Relaxed structures from a DFT study of an N vacancy near the interface of SiO2 on the polar faces of Al0.25Ga0.75N

They can include metastable forms and reference structures, such as a clean host or a free molecule. Learned potentials proposed many of the starting structures, and made any amorphous part.

A periodic cell (Al20Ga59H6N74O73Si33, net moment 1 μB), relaxed in r2SCAN:
265
Lattice="11.4786 0 0 -0.4415 11.4701 0 0.8757 -0.6175 24.9292" pbc="T T T"
N 2.272 8.828 0.428
N 8.466 7.169 0.493
N 4.591 11.047 0.574
N 9.371 4.144 0.67
N 6.214 4.88 0.733
N 3.268 5.703 0.705
N 0.129 6.434 0.683
N 5.397 7.914 0.672
N 1.004 3.381 0.835
N 10.725 9.551 0.825
N 7.75 10.308 0.824
N 1.845 0.4 0.851
N 10.342 1.124 0.917
N 7.191 1.89 0.856
N 4.102 2.684 0.946
Ga 8 5.393 1.244
Ga 1.89 7.017 1.244
Ga 10.264 7.699 1.219
Ga 4.065 9.282 1.199
Ga 6.76 0.071 1.336
Ga 3.711 0.835 1.295
Ga 11.123 4.686 1.32
Ga 7.187 8.502 1.298
Al 1.022 10.051 1.264
Al 0.562 1.644 1.445
Ga 8.978 2.38 1.39
Ga 2.755 3.963 1.416
Al 4.99 6.158 1.364
Al 9.453 10.843 1.413
Ga 5.878 3.157 1.49
N 7.996 5.433 3.232
N 1.938 6.997 3.234
N 10.238 7.706 3.194
N 7.12 8.472 3.244
N 4.071 9.212 3.205
N 1.066 9.971 3.182
N 6.734 0.077 3.288
N 3.69 0.843 3.274
N 0.591 1.634 3.309
N 8.933 2.395 3.334
N 11.133 4.676 3.268
N 4.971 6.203 3.267
N 9.405 10.785 3.286
N 5.87 3.192 3.403
N 2.774 3.983 3.351
Ga 10.741 9.489 3.836
Ga 1.913 0.316 3.861
Ga 10.283 1.114 3.907
Ga 4.085 2.64 3.941
Ga 0.996 3.427 3.934
Ga 9.355 4.197 3.912
Al 6.281 4.96 3.915
Al 3.226 5.734 3.897
Ga 0.129 6.468 3.854
Ga 8.476 7.207 3.873
Al 5.385 7.973 3.853
Al 2.345 8.743 3.858
Ga 7.622 10.262 3.893
Ga 4.533 11.006 3.903
Ga 7.171 1.863 3.956
N 1.897 0.328 5.811
N 10.269 1.107 5.84
N 6.28 4.95 5.813
N 3.192 5.738 5.802
N 0.147 6.436 5.826
N 8.473 7.227 5.823
N 5.368 8.008 5.768
N 2.362 8.719 5.782
N 10.722 9.498 5.779
N 7.572 10.298 5.848
N 7.145 1.826 5.895
N 4.075 2.632 5.891
N 0.96 3.437 5.867
N 9.4 4.202 5.86
N 4.55 10.992 5.881
Ga 0.567 1.615 6.442
Ga 8.933 2.389 6.448
Al 11.141 4.687 6.44
Al 1.885 6.968 6.408
Ga 10.256 7.721 6.423
Al 4.089 9.231 6.432
Ga 1.008 10.006 6.415
Ga 9.38 10.772 6.413
Al 6.722 0.075 6.46
Ga 3.653 0.827 6.471
Ga 5.858 3.169 6.503
Ga 2.745 3.946 6.461
Ga 8.035 5.448 6.507
Ga 4.968 6.225 6.497
Ga 7.134 8.494 6.473
N 11.139 4.655 8.324
N 1.887 6.949 8.306
N 9.369 10.769 8.34
N 6.701 0.094 8.364
N 0.594 1.572 8.38
N 8.915 2.378 8.372
N 2.783 3.9 8.407
N 10.219 7.737 8.358
N 7.086 8.472 8.434
N 4.12 9.21 8.359
N 0.999 10.062 8.36
N 3.625 0.856 8.469
N 5.825 3.199 8.472
N 7.982 5.425 8.46
N 5.015 6.217 8.491
Ga 10.255 1.096 8.937
Ga 0.076 6.458 8.925
Ga 2.303 8.753 8.94
Ga 4.528 11 8.94
Al 1.86 0.32 8.991
Al 4.084 2.661 8.972
Ga 0.989 3.382 9.017
Ga 9.371 4.16 9.013
Ga 3.222 5.685 9.045
Ga 10.7 9.511 9.004
Ga 7.598 10.276 8.989
Ga 7.164 1.867 9.058
Ga 8.464 7.224 9.08
Al 5.382 7.979 9.122
Al 6.278 4.932 9.152
N 10.249 1.124 10.843
N 4.074 2.657 10.843
N 11.583 6.495 10.842
N 1.861 0.345 10.902
N 9.395 4.111 10.931
N 2.289 8.706 10.855
N 10.678 9.533 10.938
N 7.603 10.31 10.893
N 7.228 1.864 11.007
N 0.961 3.316 10.959
N 3.153 5.718 11.038
N 8.463 7.224 11.018
O 4.404 10.941 11.046
N 6.273 4.91 11.129
N 5.318 8.052 11.072
Al 1.818 6.974 11.224
Ga 3.603 0.912 11.298
Ga 9.379 10.818 11.436
Al 0.499 1.548 11.5
Al 8.997 2.38 11.541
Ga 11.169 4.689 11.505
Ga 5.819 3.055 11.637
Ga 7.164 8.541 11.626
Ga 2.698 3.888 11.676
Ga 8.131 5.411 11.694
Ga 10.255 7.748 11.693
Al 3.905 9.196 11.671
Ga 0.963 9.999 11.726
Ga 4.934 6.218 11.82
Ga 6.943 0.17 11.923
O 11.685 1.064 13.136
O 5.385 2.034 13.161
O 9.229 2.15 13.248
H 2.776 3.775 13.19
O 11.436 5.175 13.233
H 10.415 7.864 13.211
O 3.176 9.202 13.253
O 8.749 5.336 13.394
O 7.375 8.984 13.404
O 9.044 11.086 13.649
O 4.942 6.232 13.654
Si 7.423 10.525 13.848
Si 10.28 1.129 13.923
Si 10.149 5.278 14.192
Si 5.349 2.462 14.728
O 6.494 3.614 14.895
Si 3.218 9.283 14.872
O 3.838 2.899 15.078
Si 4.332 6.404 15.141
O 4.203 10.549 15.057
O 10.246 4.009 15.19
O 10.211 6.562 15.216
O 3.048 5.387 15.296
O 6.855 10.738 15.341
O 3.805 7.901 15.404
O 10.68 1.48 15.451
O 1.26 3.293 15.641
O 5.75 1.298 15.771
Si 2.77 3.869 15.807
O 1.86 9.5 15.759
Si 5.833 -0.297 15.933
Si 11.178 2.965 15.964
O 7.957 5.526 16.052
Si 7.313 4.03 16.228
O 5.362 6.256 16.406
Si 9.102 6.658 16.375
O 8.687 8.235 16.56
O 10.925 9.693 16.696
O 8.348 2.905 16.758
Si 0.995 9.4 17.137
O 3.111 3.83 17.369
O 6.226 4.096 17.441
Si 9.485 9.383 17.395
O 5.153 10.653 17.427
O 10.819 3.041 17.553
O 8.546 10.687 17.682
Si 5.801 5.608 17.835
O 9.663 6.225 17.835
O 1.088 7.96 17.931
Si 9.283 2.907 18.097
O 1.513 10.549 18.191
O 7.1 6.215 18.638
Si 3.222 4.625 18.753
O 4.535 5.58 18.826
O 9.124 1.538 18.919
O 1.934 5.583 18.924
O 9.896 8.881 18.886
Si 5.497 -0.388 18.986
Si 8.553 0.04 19.042
Si 8.634 5.739 18.995
O 4.53 0.91 19.128
O 8.818 4.125 19.073
O 6.986 0.093 19.34
Si 1.474 7.093 19.269
Si 1.747 -0.375 19.716
O 3.388 3.434 19.814
O 4.565 9.764 19.816
O 2.123 1.181 19.933
O 2.724 7.844 19.966
Si 3.599 1.862 20.076
O 11.256 10.845 20.142
Si 10.031 9.808 20.214
O 11.726 6.878 20.336
O 8.729 10.741 20.333
O 9.078 6.426 20.381
Si 3.355 9.134 20.706
O 2.223 10.286 20.773
Si 10.339 7.108 21.128
O 10.185 8.702 21.362
O 4.332 1.9 21.511
O 5.759 -0.265 22.087
O 3.664 8.673 22.242
Si 5.233 1.155 22.599
O 10.206 6.47 22.653
O 6.157 8.622 23.147
O 5.335 4.164 23.223
O 1.562 7.299 23.21
O 11.488 4.224 23.276
O 2.737 4.698 23.324
O 6.439 1.921 23.375
O 10.159 1.896 23.372
O 8.771 4.101 23.359
O 7.412 6.246 23.383
O 1.525 0.872 23.48
O 4.682 6.59 23.518
O 8.736 8.321 23.536
Si 2.691 8.378 23.527
Ga 5.996 10.357 23.518
O 8.18 -0.571 23.552
O 1.984 9.857 23.644
O 10.317 10.345 23.613
O 4.107 0.652 23.735
Ga 7.009 3.707 23.714
Ga 1.166 5.562 23.655
Si 8.969 6.739 23.68
Si 10.191 3.443 23.78
Si 4.189 5.062 23.829
Si 6.15 7.218 23.821
Ga 11.259 0.587 23.865
Si 2.693 -0.063 24.019
Si 8.842 9.847 23.981
H 1.91 2.754 24.738
H 11.547 9.023 24.733
H 8.025 1.245 24.759
H 5.07 2.114 24.862

A periodic cell (Al20Ga59H6N74O73Si33, charge -2, net moment 1 μB), relaxed in r2SCAN:
265
Lattice="11.4786 0 0 -0.4415 11.4701 0 0.8757 -0.6175 24.9292" pbc="T T T"
N 2.3 8.81 0.41
N 8.489 7.14 0.483
N 4.626 11.034 0.547
N 9.411 4.123 0.648
N 6.246 4.858 0.714
N 3.304 5.679 0.683
N 0.166 6.412 0.671
N 5.419 7.902 0.656
N 1.881 0.391 0.83
N 7.236 1.874 0.833
N 1.039 3.361 0.819
N 10.755 9.532 0.817
N 7.789 10.306 0.825
N 10.381 1.102 0.901
N 4.139 2.659 0.915
Ga 8.038 5.366 1.247
Ga 1.928 6.997 1.247
Ga 10.3 7.677 1.222
Ga 4.094 9.271 1.197
Ga 6.792 0.059 1.333
Ga 3.748 0.813 1.292
Ga 11.161 4.667 1.325
Ga 7.22 8.489 1.297
Al 1.055 10.035 1.253
Al 0.598 1.627 1.442
Ga 9.022 2.363 1.393
Ga 2.794 3.938 1.403
Al 5.027 6.138 1.353
Al 9.493 10.825 1.424
Ga 5.916 3.133 1.473
N 8.052 5.404 3.225
N 1.991 6.969 3.226
N 10.296 7.681 3.192
N 7.177 8.449 3.235
N 4.122 9.185 3.188
N 1.116 9.944 3.162
N 6.788 0.057 3.273
N 3.738 0.82 3.254
N 0.637 1.612 3.299
N 8.991 2.369 3.33
N 2.824 3.961 3.332
N 11.186 4.651 3.265
N 5.025 6.174 3.25
N 9.464 10.761 3.29
N 5.927 3.168 3.379
Al 5.443 7.946 3.839
Al 2.396 8.718 3.849
Ga 1.96 0.287 3.851
Ga 10.338 1.088 3.93
Ga 4.141 2.62 3.927
Ga 1.051 3.4 3.94
Ga 9.413 4.169 3.926
Al 6.34 4.93 3.908
Al 3.279 5.708 3.894
Ga 0.186 6.44 3.87
Ga 8.536 7.18 3.875
Ga 10.799 9.463 3.853
Ga 7.678 10.242 3.9
Ga 4.588 10.982 3.89
Ga 7.226 1.839 3.955
N 5.452 7.972 5.737
N 1.95 0.289 5.784
N 6.362 4.913 5.8
N 3.259 5.708 5.796
N 0.225 6.397 5.843
N 8.56 7.193 5.823
N 2.425 8.685 5.762
N 10.798 9.465 5.799
N 7.648 10.273 5.848
N 4.617 10.959 5.841
N 10.338 1.071 5.862
N 7.214 1.792 5.884
N 4.148 2.615 5.857
N 1.028 3.4 5.871
N 9.478 4.163 5.873
Ga 3.715 0.799 6.433
Al 1.964 6.943 6.419
Ga 10.34 7.687 6.447
Al 4.165 9.197 6.4
Ga 1.092 9.976 6.432
Al 6.775 0.04 6.464
Ga 0.646 1.575 6.46
Ga 8.993 2.35 6.471
Ga 5.929 3.131 6.5
Ga 2.817 3.909 6.463
Al 11.218 4.648 6.465
Ga 8.112 5.415 6.513
Ga 5.045 6.192 6.475
Ga 7.217 8.465 6.457
Ga 9.453 10.734 6.45
N 6.762 0.053 8.341
N 3.658 0.859 8.345
N 1.98 6.92 8.327
N 4.214 9.115 8.276
N 0.681 1.529 8.4
N 8.985 2.335 8.396
N 2.859 3.864 8.408
N 11.23 4.614 8.355
N 10.333 7.701 8.392
N 7.204 8.436 8.409
N 1.118 10.024 8.39
N 9.466 10.72 8.393
N 5.909 3.153 8.461
N 8.078 5.39 8.469
N 5.115 6.164 8.458
Ga 10.348 1.073 8.947
Al 4.157 2.593 8.942
Ga 2.442 8.719 8.949
Al 1.979 0.298 9.023
Ga 9.456 4.114 9.036
Ga 3.325 5.639 9.029
Ga 0.187 6.414 8.963
Al 5.503 7.931 9.042
Ga 10.837 9.47 9.037
Ga 7.642 10.255 8.997
Ga 7.224 1.793 9.088
Ga 1.078 3.33 9.054
Al 6.365 4.883 9.13
Ga 8.566 7.195 9.083
Ga 4.541 10.977 9.053
N 4.167 2.532 10.798
N 10.37 1.095 10.858
N 0.271 6.463 10.891
N 2.524 8.696 10.947
N 7.707 10.284 10.915
N 2.018 0.289 10.959
N 1.055 3.245 11.013
N 9.499 4.065 10.959
N 3.283 5.654 11.014
N 8.609 7.196 11.024
N 5.497 8.024 10.996
N 10.894 9.507 11.021
N 7.31 1.809 11.052
N 6.362 4.883 11.092
Ga 3.927 0.668 11.241
Al 2.002 6.944 11.249
Al 4.259 9.416 11.257
Ga 9.501 10.772 11.305
Ga 11.281 4.642 11.545
Al 0.62 1.457 11.588
Al 9.084 2.319 11.572
Ga 5.884 3.021 11.599
Ga 2.845 3.772 11.639
Ga 7.317 8.521 11.649
Ga 8.208 5.373 11.654
Ga 10.399 7.702 11.72
Ga 1.205 9.989 11.716
Ga 5.039 6.206 11.769
Ga 6.992 0.137 12.091
O 4.634 10.898 12.176
O 5.354 2.105 13.139
O 11.69 0.872 13.193
H 2.9 3.766 13.16
H 10.53 7.829 13.237
O 9.328 2.074 13.274
O 11.392 5.142 13.29
O 8.693 5.316 13.396
O 7.509 8.963 13.429
O 1.761 9.746 13.451
O 5.003 6.169 13.616
Si 10.309 1.041 14.037
Si 7.467 10.495 13.963
O 9.038 11.064 14.134
Si 10.082 5.299 14.201
O 3.392 7.949 14.566
Si 5.249 2.477 14.693
Si 2.693 9.414 14.707
O 6.396 3.627 14.859
Si 4.144 6.553 14.926
O 3.897 10.495 14.853
O 3.757 2.95 15.123
O 2.948 5.456 15.191
O 10.107 6.62 15.194
O 10.123 4.081 15.263
O 6.563 10.536 15.324
O 10.724 1.558 15.522
O 5.581 1.215 15.65
O 1.161 3.423 15.697
Si 2.69 3.966 15.783
Si 5.092 11.074 15.764
Si 11.087 3.061 16.025
O 7.756 5.718 15.95
O 1.874 9.417 16.097
Si 7.133 4.215 16.152
O 5.018 6.681 16.346
Si 8.963 6.778 16.304
O 8.601 8.365 16.509
O 10.86 9.769 16.71
O 8.136 3.111 16.771
O 5.949 4.395 17.253
Si 0.855 9.413 17.315
O 4.764 10.619 17.283
O 2.996 4.006 17.352
Si 9.393 9.509 17.352
O 10.632 3.149 17.603
O 8.479 10.836 17.586
Si 5.56 5.901 17.696
O 9.461 6.317 17.783
O 0.87 7.949 18.046
Si 9.073 3.061 18.096
O 1.317 10.56 18.387
O 6.896 6.426 18.518
Si 5.272 -0.39 18.827
Si 3.123 4.72 18.768
O 4.364 5.772 18.778
Si 8.375 0.136 18.932
O 8.844 1.675 18.883
Si 8.4 5.891 18.935
O 9.777 9.041 18.866
O 4.364 0.945 19.035
O 6.793 0.045 19.101
O 8.573 4.275 19.069
O 1.797 5.595 19.07
Si 1.306 7.107 19.367
O 4.372 9.808 19.749
O 3.373 3.482 19.771
Si 1.604 -0.306 19.89
O 2.035 1.249 20.042
O 2.534 7.908 20.038
Si 3.536 1.904 20.061
Si 9.852 9.93 20.227
O 8.553 10.877 20.248
O 8.844 6.572 20.323
O 11.108 10.941 20.332
O 11.527 6.916 20.376
Si 3.234 9.187 20.733
O 2.12 10.353 20.909
Si 10.122 7.181 21.105
O 9.94 8.775 21.336
O 4.365 1.9 21.444
O 5.793 -0.277 22.043
O 3.656 8.691 22.227
Si 5.248 1.139 22.547
O 10.087 6.471 22.582
O 6.149 8.607 23.114
O 5.359 4.167 23.187
O 11.476 4.264 23.233
O 1.585 7.279 23.188
O 6.447 1.912 23.324
O 10.217 1.891 23.333
O 8.784 4.068 23.338
O 2.761 4.668 23.303
O 1.545 0.844 23.448
O 7.39 6.221 23.376
O 4.673 6.584 23.5
Si 2.71 8.358 23.532
Ga 6.014 10.347 23.495
O 7.763 10.875 23.523
O 8.705 8.302 23.582
O 10.334 10.321 23.589
O 4.118 0.633 23.671
Ga 7.023 3.691 23.705
Ga 1.199 5.545 23.654
Si 8.937 6.717 23.696
O 1.987 9.831 23.66
Si 10.216 3.435 23.762
Si 4.209 5.045 23.816
Si 6.143 7.213 23.812
Ga 11.284 0.563 23.86
Si 2.713 -0.083 24.002
Si 8.863 9.834 23.99
H 8.08 1.226 24.737
H 1.943 2.732 24.723
H 11.571 9.006 24.726
H 5.106 2.083 24.831

A periodic cell (Al20Ga59H6N74O73Si33, charge -2, net moment 1 μB), relaxed in r2SCAN:
265
Lattice="11.4786 0 0 -0.4415 11.4701 0 0.8757 -0.6175 24.9292" pbc="T T T"
N 2.323 8.807 0.416
N 8.504 7.141 0.489
N 9.426 4.125 0.649
N 4.639 11.037 0.556
N 6.261 4.859 0.713
N 3.316 5.682 0.689
N 0.18 6.413 0.67
N 5.435 7.902 0.662
N 1.904 0.394 0.826
N 7.248 1.874 0.833
N 1.056 3.362 0.815
N 10.775 9.53 0.811
N 7.801 10.305 0.831
N 10.399 1.104 0.896
N 4.155 2.659 0.91
Ga 8.051 5.365 1.246
Ga 1.942 6.998 1.247
Ga 10.317 7.679 1.22
Ga 4.113 9.272 1.201
Al 1.076 10.038 1.248
Ga 6.806 0.061 1.338
Ga 3.764 0.817 1.299
Ga 11.179 4.667 1.32
Ga 7.234 8.489 1.298
Al 0.618 1.627 1.437
Ga 9.037 2.361 1.385
Ga 2.811 3.937 1.404
Al 5.04 6.138 1.356
Al 9.512 10.825 1.413
Ga 5.928 3.135 1.472
N 8.065 5.405 3.219
N 5.038 6.177 3.249
N 2.006 6.974 3.22
N 10.311 7.682 3.183
N 7.192 8.446 3.232
N 4.14 9.191 3.188
N 1.137 9.948 3.159
N 6.803 0.057 3.275
N 3.757 0.819 3.255
N 0.66 1.611 3.292
N 9.006 2.371 3.318
N 2.841 3.958 3.327
N 11.204 4.654 3.255
N 9.484 10.761 3.275
N 5.936 3.167 3.375
Al 5.456 7.948 3.847
Ga 10.82 9.465 3.844
Ga 1.982 0.29 3.867
Ga 10.358 1.089 3.916
Ga 4.153 2.615 3.941
Ga 1.067 3.401 3.938
Ga 9.43 4.171 3.917
Al 6.351 4.93 3.909
Al 3.292 5.706 3.896
Ga 0.201 6.443 3.867
Ga 8.553 7.18 3.875
Al 2.415 8.722 3.857
Ga 7.7 10.241 3.89
Ga 4.602 10.986 3.906
Ga 7.241 1.845 3.951
N 5.459 7.977 5.742
N 1.979 0.295 5.796
N 10.357 1.076 5.834
N 6.367 4.913 5.791
N 3.267 5.705 5.787
N 0.238 6.408 5.826
N 8.576 7.194 5.811
N 2.451 8.689 5.763
N 10.821 9.465 5.776
N 7.675 10.269 5.825
N 7.231 1.804 5.87
N 4.151 2.601 5.865
N 1.039 3.409 5.856
N 9.491 4.174 5.851
N 4.638 10.964 5.854
Al 6.817 0.046 6.442
Al 1.979 6.945 6.425
Al 4.182 9.203 6.43
Ga 1.109 9.977 6.445
Ga 9.485 10.738 6.433
Ga 3.734 0.797 6.494
Ga 0.659 1.583 6.461
Ga 9.018 2.359 6.455
Ga 5.927 3.132 6.515
Ga 2.826 3.907 6.48
Al 11.232 4.659 6.459
Ga 8.119 5.414 6.507
Ga 5.051 6.188 6.481
Ga 10.356 7.697 6.452
Ga 7.23 8.463 6.456
N 6.834 0.058 8.308
N 11.235 4.635 8.336
N 1.996 6.929 8.315
N 4.242 9.169 8.323
N 3.717 0.813 8.434
N 0.694 1.541 8.375
N 9.017 2.349 8.361
N 2.862 3.853 8.405
N 8.077 5.389 8.445
N 5.11 6.167 8.44
N 10.344 7.713 8.383
N 7.213 8.431 8.39
N 1.131 10.02 8.374
N 9.507 10.723 8.353
N 5.897 3.15 8.457
Ga 10.362 1.067 8.953
Ga 7.251 1.824 9.041
Ga 9.465 4.128 9.025
Ga 3.324 5.635 9.044
Ga 0.199 6.427 8.968
Ga 2.455 8.732 8.978
Ga 7.71 10.24 8.971
Ga 4.647 10.993 8.958
Al 1.977 0.296 9.073
Al 4.144 2.585 9.054
Ga 1.075 3.338 9.054
Al 6.36 4.886 9.136
Ga 8.578 7.188 9.078
Al 5.51 7.926 9.069
Ga 10.855 9.485 9.071
N 10.287 1.1 10.849
O 4.844 10.798 10.821
N 1.816 0.274 10.894
N 4.106 2.641 10.871
N 9.475 4.077 10.936
N 0.259 6.464 10.89
N 2.511 8.706 10.927
N 7.778 10.228 10.862
N 7.284 1.809 10.966
N 1.011 3.266 10.99
N 3.263 5.694 11.005
N 8.619 7.174 11.004
N 5.52 7.923 10.976
N 10.876 9.487 11.037
N 6.371 4.875 11.08
Al 1.982 6.972 11.248
Ga 9.515 10.772 11.404
Al 0.548 1.467 11.539
Al 9.022 2.337 11.534
Ga 11.255 4.646 11.544
Ga 5.852 3.013 11.562
Ga 7.307 8.477 11.602
Al 4.259 9.235 11.591
Ga 2.803 3.831 11.652
Ga 8.193 5.371 11.655
Ga 10.389 7.701 11.725
Ga 1.213 10.024 11.711
Ga 6.916 0.039 11.766
Ga 5.037 6.17 11.777
Ga 3.57 0.915 12.154
O 11.619 0.953 13.17
O 5.527 2.183 13.174
O 9.249 2.183 13.247
H 2.701 3.922 13.171
H 10.485 7.799 13.245
O 11.348 5.138 13.29
O 8.655 5.33 13.407
O 7.456 8.945 13.377
O 1.666 9.628 13.468
O 4.924 6.149 13.627
Si 7.323 10.504 13.779
O 8.931 11.113 13.803
Si 10.215 1.107 13.954
Si 10.045 5.298 14.209
Si 5.248 2.518 14.704
O 3.341 7.922 14.71
Si 2.666 9.4 14.7
O 3.886 10.483 14.81
O 6.338 3.698 14.952
Si 4.1 6.517 14.964
O 3.726 2.954 15.064
O 2.891 5.436 15.239
O 10.08 6.616 15.213
O 6.545 10.633 15.206
O 10.103 4.087 15.284
O 10.593 1.534 15.482
Si 5.508 -0.37 15.716
O 5.522 1.243 15.666
O 1.127 3.346 15.699
Si 2.649 3.924 15.773
Si 11.04 3.016 16.009
O 7.751 5.705 16.024
O 1.859 9.515 16.105
Si 7.123 4.208 16.233
Si 8.954 6.775 16.339
O 5.015 6.603 16.37
O 8.575 8.36 16.537
O 10.824 9.78 16.711
O 8.128 3.075 16.795
O 4.798 10.617 17.244
O 2.984 3.942 17.346
Si 0.83 9.442 17.305
O 5.982 4.361 17.382
Si 9.366 9.509 17.367
O 10.619 3.088 17.601
O 8.438 10.826 17.608
Si 5.55 5.874 17.746
O 9.46 6.337 17.824
O 0.862 7.968 18.026
Si 9.068 3.034 18.115
O 1.261 10.573 18.41
O 6.88 6.426 18.575
Si 3.09 4.693 18.747
Si 5.25 -0.39 18.789
O 4.327 5.749 18.799
O 8.827 1.662 18.927
O 9.775 9.053 18.881
Si 8.342 0.127 18.955
O 4.324 0.936 18.995
O 1.761 5.584 19.017
Si 8.392 5.884 18.959
O 6.758 0.052 19.123
O 8.586 4.268 19.076
Si 1.294 7.101 19.33
O 4.334 9.814 19.718
O 3.325 3.47 19.777
Si 1.573 -0.316 19.917
Si 3.525 1.893 20.047
O 2.532 7.878 20.018
O 2.03 1.228 20.092
Si 9.832 9.931 20.244
O 8.517 10.857 20.27
O 8.841 6.55 20.358
O 11.527 6.921 20.364
O 11.077 10.955 20.379
Si 3.216 9.167 20.707
O 2.084 10.31 20.917
Si 10.128 7.178 21.106
O 9.931 8.769 21.349
O 4.402 1.893 21.407
O 5.805 -0.286 22.049
O 3.662 8.674 22.203
Si 5.267 1.142 22.528
O 10.112 6.478 22.597
O 6.15 8.611 23.132
O 5.369 4.161 23.199
O 11.493 4.26 23.239
O 1.598 7.283 23.202
O 6.467 1.913 23.311
O 10.227 1.889 23.342
O 8.8 4.072 23.345
O 2.772 4.669 23.311
O 1.559 0.838 23.449
O 7.404 6.22 23.384
O 4.688 6.583 23.507
Si 2.735 8.355 23.521
Ga 6.026 10.353 23.501
O 7.776 10.878 23.535
O 8.705 8.3 23.595
O 10.346 10.314 23.603
O 4.131 0.652 23.659
Ga 7.038 3.689 23.7
Ga 1.21 5.548 23.65
Si 8.952 6.716 23.699
O 2.024 9.83 23.667
Si 10.231 3.434 23.764
Si 4.221 5.045 23.822
Si 6.158 7.212 23.818
Ga 11.298 0.559 23.853
Si 2.738 -0.079 23.997
Si 8.872 9.832 23.995
H 8.09 1.223 24.737
H 1.962 2.735 24.719
H 11.596 8.999 24.72
H 5.117 2.077 24.825
